Within PBEsol, a neutral missing C atom in Hf$_3$AlC$_2$ MAX phase (P6$_3$/mmc) (vs. pure elements, 36 atoms/cell) is found to have a defect formation enthalpy ΔH$_f$ of 2.92 eV. Within r²SCAN, a vanadium dopant on a Mo site (site 1 of 4) in NbMo$_7$ (P4/mmm) (1-in-28 replacement) is found to have a substitutional energy of -0.37 eV. Within PBEsol, Hg$_3$Zn$_5$S$_3$Se$_5$ (P3m1) is found to have a theoretical energy separation between the highest filled and lowest empty states of 0.000 eV. Within PBEsol, Sr$_2$FeO$_3$ (Immm) (remark: doubtful: the moment doesn't fit the electron count, so bands are partly filled on this k-mesh) is found to have a N(E) within ~0.4 eV of E$_F$ of 0.444 states/eV per atom, a degree of spin polarisation around E$_F$ of -75.96 % and a maximum local spin moment of 2.327 μB. As measured, Sr2FeO3 (phase not stated) has an ordered moment of 3.1 μB (for Fe).